Formula	Symmetry	Case	Theory	Result
C4Ge3Si3	Imm2	-	HSE	density of states N(E) averaged over approximately EF ± 0.2 eV 0.083 states/eV per atom
Ti2Ge	I4/mcm	-	rev-vdW-DF2	density of states N(E) averaged over approximately EF ± 0.2 eV 0.545 states/eV per atom
AgAu3	I4/mmm	-	WC	density of states N(E) averaged over approximately EF ± 0.2 eV 0.267 states/eV per atom; average vF 12.60 10⁵ m/s
NbPt3	Pm-3m	-0.5% biaxial strain in the (001) plane	r²SCAN	density of states N(E) averaged over approximately EF ± 0.2 eV 1.275 states/eV per atom; average vF 2.548 10⁵ m/s; strain energy Es 0.747 meV/atom; mean in-plane stress σ∥ (positive = tensile) -1.609 GPa
Ti3Al5	Cmmm	-	GGA-PBEsol	density of states N(E) averaged over approximately EF ± 0.2 eV 0.677 states/eV per atom
CoPt8	I4/mmm	+1.5% biaxial strain in the (001) plane	TM	density of states N(E) averaged over approximately EF ± 0.2 eV 1.146 states/eV per atom; spin polarization P close to the Fermi level -15.90 %; maximum local spin moment 2.184 μ_B
CuSr2Zn	R3m	-	GGA-PBEsol	density of states N(E) averaged over approximately EF ± 0.2 eV 0.664 states/eV per atom; average vF 4.971 10⁵ m/s; shear modulus (VRH average) 9.50 GPa; E_VRH 25.02 GPa; stiffness matrix element C11 48.39 GPa; stiffness matrix element C12 23.91 GPa
AsHf	P4/nmm	-	HSE	density of states N(E) averaged over approximately EF ± 0.2 eV 0.406 states/eV per atom; average vF 7.217 10⁵ m/s
AuCu5	P-62m	-	HSE	density of states N(E) averaged over approximately EF ± 0.2 eV 0.248 states/eV per atom
MnPb	P213	-	DFT-LDA	density of states N(E) averaged over approximately EF ± 0.2 eV 0.763 states/eV per atom; spin polarization P close to the Fermi level -48.87 %; maximum local spin moment 4.161 μ_B
RhIrNi2Al4	Pmm2	-	AM05	density of states N(E) averaged over approximately EF ± 0.2 eV 0.400 states/eV per atom
C11b Cr2Al	I4/mmm	-0.8% biaxial strain in the (110) plane	GGA-PBEsol	density of states N(E) averaged over approximately EF ± 0.2 eV 0.849 states/eV per atom; average vF 2.730 10⁵ m/s; strain energy Es 1.984 meV/atom; mean in-plane stress σ∥ (positive = tensile) -3.295 GPa
AgAuInMg	F-43m	-	SCAN	density of states N(E) averaged over approximately EF ± 0.2 eV 0.214 states/eV per atom; average vF 13.78 10⁵ m/s
GeLa2SnZn2	P-6m2	-	WC	density of states N(E) averaged over approximately EF ± 0.2 eV 0.789 states/eV per atom
Y4BiP2Se	P2/m	-	BEEF-vdW	density of states N(E) averaged over approximately EF ± 0.2 eV 0.300 states/eV per atom
AlNiP	P63/mmc	-	r²SCAN	density of states N(E) averaged over approximately EF ± 0.2 eV 0.422 states/eV per atom